Ca4MgAl2 (R-3m)
functional: r²SCAN
spectral position of the reflectivity minimum: 630 nm
dip reflectance: 42 %